First-principles data

WSSe bilayer sliding from AbA BcB to AbA CaC stacking, lower layer S-W-Se and upper layer Se-W-S from the bottom, at -4% biaxial strain, sites lettered from the bottom, anions in capitals by rev-vdW-DF2 (remark: the same calculation in r2SCAN+rVV10 missed its lab check; sensitive to the choice of valence shells) -> domain wall width w$_{shear}$ (FK model) 5.17 nm
a bilayer of SnSSe (Se-Sn-S from the bottom) on SnSSe (S-Sn-Se from the bottom) sliding from AbC AcB to AbC BaC stacking, sites lettered from the bottom, anions in capitals by DFT-LDA (remark: the same calculation in r2SCAN+rVV10 missed its lab check) -> domain wall width w$_{shear}$ (FK model) 2.95 nm
a parallel bilayer of GaSe sliding from AbbA BccB to AbbA CaaC stacking, under a vertical pressure of 8 GPa, sites lettered from the bottom, anions in capitals by rev-vdW-DF2 (remark: the same calculation in r2SCAN+rVV10 missed its lab check; sensitive to the choice of valence shells) -> domain wall width w$_{shear}$ (FK model) 1.75 nm